DFT results

* MoCr₂Si₆ (space group C222), biaxially strained by -0.5% in the (010) plane: DFT-PBEsol maximum distance from Cr to its first-shell neighbors 2.588 Å, lattice strain Δd/d0 of the (010) planes 0.239 %
* ScMo2Cr (space group P2/m), -2% biaxial strain in the (100) plane: DFT-PBEsol maximum distance from Cr to its first-shell neighbors 2.816 Å, lattice strain Δd/d0 of the (100) planes 2.482 %
* VCrH (space group Cm), biaxially strained by +4.5% in the (001) plane: DFT-PBE maximum distance from Cr to its first-shell neighbors 1.746 Å, lattice strain Δd/d0 of the (001) planes -3.915 %
* CrFeB₈ (space group P2/m), under uniaxial strain of -3% in the [100] direction: DFT-PBEsol maximum distance from Cr to its first-shell neighbors 2.207 Å, avg. transverse strain εT 0.520 %
* Cr2AlB2 (space group Cmmm), +0.5% biaxial strain in the (100) plane: DFT-PBEsol maximum distance from Cr to its first-shell neighbors 2.174 Å, lattice strain Δd/d0 of the (100) planes -0.219 %